Simulation summary

When the reaction Si-H + H2 → Si-H + H2 of one molecule with one Si-H bond in hydrogenated a-SiCN containing 21 atom % H (Si46N32C26H28 supercell) (at one 1.46 Å Si–H bond picked for a low product, with the attacked Si bonded to 1 H, 2 N and 1 C, and the leaving H to 1 Si) is calculated with r2SCAN+rVV10 (remark: barely checked against measurements; the glass is a bond-switching model; other bonds change too; this glass's gap and easiest reactions may be those of defects; probably about 0.2 eV too low, to judge by coupled cluster on molecules), the transition-state energy relative to the gas-phase molecule and pristine glass is 2.34 eV and the activation barrier ΔE‡ referenced to the molecule's most stable precursor state at the bond is 2.48 eV. We ran r2SCAN+rVV10 on the reaction Ge-S + H2 → Ge-H + H-S of one molecule with one Ge-S bond in GeS2 in the amorphous state (one representative site, d(Ge–S) = 2.26 Å, ∠Ge–S–Ge = 82°, attacked Ge bound to 4 S, leaving S to 2 Ge) (remark: barely checked against measurements; a learned potential made the glass; probably about 0.2 eV too low, to judge by coupled cluster on molecules) and found that its transition-state energy relative to the gas-phase molecule and pristine glass is 2.09 eV and its activation barrier ΔE‡ referenced to the molecule's most stable precursor state at the bond is 1.87 eV. We ran r2SCAN+rVV10 on the reaction Si-O + CH3OH → Si-OCH3 + H-O of one molecule with one Si-O bond in Si32P4O74 supercell representing PSG with Si/P = 8 (min. found across such bonds) (remark: barely checked against measurements; the glass is a bond-switching model; probably about 0.2 eV too low, to judge by coupled cluster on molecules) and found that its transition-state energy relative to the gas-phase molecule and pristine glass is 0.19 eV. When the reaction In-O + NH3 → In-NH2 + H-O of one molecule with one In-O bond in amorphous InGaZnO4 (at one 2.19 Å bond picked as typical, with the attacked In bonded to 6 O, and the leaving O to 4 In at angles of 108°, 112° and 139° to the bond) is calculated with rev-vdW-DF2 on r2SCAN+rVV10 geometries (remark: barely checked against measurements; a learned potential made the glass; probably about 0.2 eV too low, to judge by coupled cluster on molecules; the search is unsure in glasses with a metal; the attacked bond doesn't fully break), the transition-state energy relative to the gas-phase molecule and pristine glass is 2.61 eV and the activation barrier ΔE‡ referenced to the molecule's most stable precursor state at the bond is 1.21 eV. When the reaction Si-O + H2S → Si-SH + H-O of one molecule with one Si-O bond in non-crystalline silicon oxycarbide containing 9 atom % C but no H (simulation cell Si42C10O64) (min. found across such bonds) is calculated with rev-vdW-DF2 on r2SCAN+rVV10 geometries (remark: barely checked against measurements; the glass is a bond-switching model; probably about 0.2 eV too low, to judge by coupled cluster on molecules), the transition-state energy relative to the gas-phase molecule and pristine glass is 0.44 eV. We ran HSE06-D3(BJ)//r2SCAN+rVV10 on the reaction NH3(g) → NH2* + H* (dissociative adsorption; NH2 goes to the B atom and H to the N atom) at two bonded surface atoms (bare B and bare N) on bare GaN(10-10) surface (surface cell area 1.32 nm²) (remark: r2SCAN+rVV10 missed its lab check on barriers; a higher saddle may lie on the way) and found that its apparent barrier referenced to separated reactants is 0.03 eV and its reverse barrier is 1.30 eV. We ran PBE0-D3(BJ) on r2SCAN+rVV10 geometries on the reaction Si-O + H2 → Si-H + H-O of one molecule with one Si-O bond in bond-switching model of amorphous SiO2 at normal density (one representative site, d(Si–O) = 1.6 Å, ∠Si–O–Si = 147°, attacked Si bound to 4 O, leaving O to 2 Si) (remark: barely checked against measurements; the glass is a bond-switching model; probably about 0.2 eV too low, to judge by coupled cluster on molecules) and found that its transition-state energy relative to the gas-phase molecule and pristine glass is 2.81 eV and its activation barrier ΔE‡ referenced to the molecule's most stable precursor state at the bond is 2.95 eV. When the reaction As-Se + HCl → As-Cl + H-Se of one molecule with one As-Se bond in amorphous As2Se3 (at one 2.42 Å bond picked for a low transition state, with the attacked As bonded to 3 Se, and the leaving Se to 2 As at an angle of 105° to the bond) is calculated with r2SCAN on r2SCAN+rVV10 geometries (remark: barely checked against measurements; a learned potential made the glass; probably about 0.2 eV too low, to judge by coupled cluster on molecules; the attacked bond doesn't fully break), the transition-state energy relative to the gas-phase molecule and pristine glass is 0.59 eV and the activation barrier ΔE‡ referenced to the molecule's most stable precursor state at the bond is 0.67 eV. We ran PBE0-D3(BJ) on r2SCAN+rVV10 geometries on the reaction Sn-O + H2 → Sn-H + H-O of one molecule with one Sn-O bond in amorphous SnO2 (at one 2.05 Å bond picked for a low transition state, with the attacked Sn bonded to 5 O, and the leaving O to 3 Sn at angles of 102° and 131° to the bond) (remark: barely checked against measurements; a learned potential made the glass; other bonds change too; probably about 0.2 eV too low, to judge by coupled cluster on molecules; the search is unsure in glasses with a metal; reducing the cations instead may be far more favourable; the H passes by way of another atom; the attacked bond doesn't fully break) and found that its transition-state energy relative to the gas-phase molecule and pristine glass is 0.32 eV and its activation barrier ΔE‡ referenced to the molecule's most stable precursor state at the bond is 0.17 eV. When the reaction Si-O + H2S → Si-SH + H-O of one molecule with one Si-O bond in HfSiO4 in the amorphous state (averaged over 2 representative bonds) is calculated with rev-vdW-DF2 on r2SCAN+rVV10 geometries (remark: barely checked against measurements; a learned potential made the glass; probably about 0.2 eV too low, to judge by coupled cluster on molecules; the search is unsure in glasses with a metal; the molecule may have easier ways to react; at some sites a higher saddle may lie on the way), the transition-state energy relative to the gas-phase molecule and pristine glass is 2.24 eV and the activation barrier ΔE‡ referenced to the molecule's most stable precursor state at the bond is 2.11 eV. When the reaction Si-OH + HBr → Si-Br + H2O of one molecule with one Si-OH bond in amorphous SiO2 with one OH group to six Si (modelled as Si36O75H6) (at one 1.62 Å bond picked for a low transition state, with the attacked Si bonded to 4 O, and the leaving O to 1 H and 1 Si at an angle of 124° to the bond) is calculated with r2SCAN on r2SCAN+rVV10 geometries (remark: barely checked against measurements; the glass is a bond-switching model; probably about 0.2 eV too low, to judge by coupled cluster on molecules), the transition-state energy relative to the gas-phase molecule and pristine glass is 0.99 eV and the activation barrier ΔE‡ referenced to the molecule's most stable precursor state at the bond is 0.76 eV. We ran PBE0-D3(BJ) on r2SCAN+rVV10 geometries on the reaction Ge-Se + HCl → Ge-Cl + H-Se of one molecule with one Ge-Se bond in amorphous GeSe (at one 2.55 Å bond picked for a low transition state, with the attacked Ge bonded to 2 Se, and the leaving Se to 2 Ge at an angle of 107° to the bond) (remark: barely checked against measurements; a learned potential made the glass; probably about 0.2 eV too low, to judge by coupled cluster on molecules; the attacked bond doesn't fully break) and found that its transition-state energy relative to the gas-phase molecule and pristine glass is 0.29 eV and its activation barrier ΔE‡ referenced to the molecule's most stable precursor state at the bond is 0.24 eV. We ran PBE0-D3(BJ) on r2SCAN+rVV10 geometries on the reaction La-O + CH3OH → La-OCH3 + H-O of one molecule with one La-O bond in LaAlO3 in the amorphous state (for a single typical 2.64 Å bond, target La 7-fold coordinated by O, leaving O attached to 2 Al and 1 La at 92° and 113° to the bond) (remark: barely checked against measurements; a learned potential made the glass; other bonds change too; probably about 0.2 eV too low, to judge by coupled cluster on molecules; the search is unsure in glasses with a metal; the attacked bond doesn't fully break) and found that its transition-state energy relative to the gas-phase molecule and pristine glass is 2.09 eV and its activation barrier ΔE‡ referenced to the molecule's most stable precursor state at the bond is 0.46 eV. When the reaction Ge-O + HCl → Ge-Cl + H-O of one molecule with one Ge-O bond in GeO2 in the amorphous state (attack on Ge bonded to 4 O, cleaving one 1.74 Å bond to O that bridges 2 Ge at 136°, site chosen for low product energy) is calculated with r2SCAN on r2SCAN+rVV10 geometries (remark: barely checked against measurements; a learned potential made the glass; probably about 0.2 eV too low, to judge by coupled cluster on molecules; the attacked bond doesn't fully break), the transition-state energy relative to the gas-phase molecule and pristine glass is 0.45 eV and the activation barrier ΔE‡ referenced to the molecule's most stable precursor state at the bond is 0.70 eV. When the reaction P=O + H2 → P(H)-OH of one molecule with one P=O bond in borophosphosilicate glass with three B and two P to 14 Si (modelled as Si28B6P4O75) (at one 1.45 Å bond picked as typical, with the attacked P bonded to O at 1.45, O at 1.57, O at 1.57 and O at 1.58 Å, and the double bond's O to 1 P) is calculated with PBE0-D3(BJ) on r2SCAN+rVV10 geometries (remark: barely checked against measurements; the glass is a bond-switching model; probably about 0.2 eV too low, to judge by coupled cluster on molecules), the transition-state energy relative to the gas-phase molecule and pristine glass is 2.16 eV and the activation barrier ΔE‡ referenced to the molecule's most stable precursor state at the bond is 2.28 eV. When the reaction Si-O + CH3OH → Si-OCH3 + H-O of one molecule with one Si-O bond in Si2N2O in the amorphous state (one typical bond, r = 1.64 Å, θ(Si–O–Si) = 128°, nearest neighbors of attacked Si: 1 O and 3 N, of leaving O: 2 Si) is calculated with PBE0-D3(BJ) on r2SCAN+rVV10 geometries (remark: barely checked against measurements; a learned potential made the glass; probably about 0.2 eV too low, to judge by coupled cluster on molecules; the attacked bond doesn't fully break), the transition-state energy relative to the gas-phase molecule and pristine glass is 3.33 eV. When the reaction Sr-O + NH3 → Sr-NH2 + H-O of one molecule with one Sr-O bond in amorphous SrTiO3 (lowest found in a search over such bonds) is calculated with r2SCAN+rVV10 (remark: barely checked against measurements; a learned potential made the glass; probably about 0.2 eV too low, to judge by coupled cluster on molecules; the search is unsure in glasses with a metal; the attacked bond doesn't fully break), the transition-state energy relative to the gas-phase molecule and pristine glass is 0.17 eV. When the reaction Te-O + H2O → Te-OH + H-O of one molecule with one Te-O bond in TeO2 in the amorphous state (one representative site, d(Te–O) = 1.86 Å, ∠Te–O–Te = 156°, attacked Te bound to 4 O, leaving O to 2 Te) is calculated with r2SCAN on r2SCAN+rVV10 geometries (remark: barely checked against measurements; a learned potential made the glass; other bonds change too; probably about 0.2 eV too low, to judge by coupled cluster on molecules), the transition-state energy relative to the gas-phase molecule and pristine glass is 1.51 eV and the activation barrier ΔE‡ referenced to the molecule's most stable precursor state at the bond is 1.70 eV. We ran rev-vdW-DF2 on r2SCAN+rVV10 geometries on the reaction Si-Si + NH3 → Si-NH2 + H-Si of one molecule with one Si-Si bond in a-SiOₓ (x = 1.75, Si40O70 model) (min. found across such bonds) (remark: barely checked against measurements; the glass is a bond-switching model; probably about 0.2 eV too low, to judge by coupled cluster on molecules) and found that its transition-state energy relative to the gas-phase molecule and pristine glass is 1.29 eV. When the reaction Si-N + H2 → Si-H + H-N of one molecule with one Si-N bond in Si4O5N2 in the amorphous state (at one Si–N bond (1.8 Å) chosen for its low-lying transition state, where the attacked Si has 3 N and 1 O neighbors and the leaving N has 3 Si, at 88° and 129° to the bond) is calculated with r2SCAN+rVV10 (remark: barely checked against measurements; a learned potential made the glass; probably about 0.2 eV too low, to judge by coupled cluster on molecules), the transition-state energy relative to the gas-phase molecule and pristine glass is 1.39 eV and the activation barrier ΔE‡ referenced to the molecule's most stable precursor state at the bond is 1.51 eV. We ran r2SCAN+rVV10 on the reaction Ca-O + H2 → Ca-H + H-O of one molecule with one Ca-O bond in CaMgSi2O6 in the amorphous state (one representative bond (d = 2.33 Å), attacked Ca with 8 O neighbours, leaving O with 1 Si, 1 Mg and 2 Ca neighbours at 84°, 91°, 140° to the bond) (remark: barely checked against measurements; a learned potential made the glass; other bonds change too; probably about 0.2 eV too low, to judge by coupled cluster on molecules; the search is unsure in glasses with a metal) and found that its transition-state energy relative to the gas-phase molecule and pristine glass is 2.05 eV. We ran rev-vdW-DF2//r2SCAN+rVV10 on the reaction SiH2(g) + H* → SiH3* (insertion in a surface bond) at a surface N atom on H-covered InN(000-1) surface (0.75 ML H coverage, 1.30 nm² surface cell) (remark: not checked against measurements; a higher saddle may lie on the way; a lower path may exist; a structure isn't fully relaxed) and found that its apparent barrier referenced to separated reactants is 0.00 eV. We ran PBE0-D3(BJ) on r2SCAN+rVV10 geometries on the reaction Si-Si + H2S → Si-SH + H-Si of one molecule with one Si-Si bond in hydrogenated amorphous silicon (a-Si:H) containing 10% hydrogen (H12Si108 supercell) (at one 2.45 Å bond picked for a low product, with the attacked Si bonded to 1 H and 3 Si, and the leaving Si to 4 Si at angles of 109°, 119° and 122° to the bond) (remark: barely checked against measurements; a learned potential made the glass; other bonds change too; some cells of the glass have a lower form; probably about 0.2 eV too low, to judge by coupled cluster on molecules) and found that its transition-state energy relative to the gas-phase molecule and pristine glass is 1.00 eV. When the reaction Si-C + HBr → Si-Br + H-C of one molecule with one Si-C bond in amorphous SiC:H dielectric whose H atomic fraction is 42% (represented by Si40C44H60) (at one 1.88 Å bond picked as typical, with the attacked Si bonded to 3 C and 1 Si, and the leaving C to 2 H and 2 Si at angles of 101°, 113° and 116° to the bond) is calculated with rev-vdW-DF2 on r2SCAN+rVV10 geometries (remark: barely checked against measurements; the glass is a bond-switching model; other bonds change too; probably about 0.2 eV too low, to judge by coupled cluster on molecules; a higher saddle may lie on the way), the transition-state energy relative to the gas-phase molecule and pristine glass is 2.05 eV and the activation barrier ΔE‡ referenced to the molecule's most stable precursor state at the bond is 0.41 eV.